Computed values

SiO2 on Si0.75Ge0.25(001) strained to Si, Si dangling bond (backed by two Si and one Ge, a centre of the Pb family) with added H near the interface, 0.9 Å into the Si0.75Ge0.25 from interface 1 | r²SCAN (remark: one site in one model; a lower structure may be missing; the same calculation in HSE06 missed its lab check) | binding energy (positive if bound) relative to interstitial H 8.3 Å into the Si0.75Ge0.25 (Fermi level at the VBM of Si0.75Ge0.25) 2.39 eV | binding energy (positive if bound) relative to interstitial H 8.3 Å into the Si0.75Ge0.25 (Fermi level at mid-gap of Si0.75Ge0.25) 2.60 eV | binding energy (positive if bound) relative to interstitial H 8.3 Å into the Si0.75Ge0.25 (Fermi level at the CBM of Si0.75Ge0.25) 2.08 eV
the gas-phase ion-pair formation e⁻ + YCp2Br → YCpBr⁺ + Cp⁻ + e⁻ | B2GP-PLYP-D3(BJ)//ωB97X-D3(BJ) (remark: not checked against measurements) | thermochemical threshold energy at 0 K 8.46 eV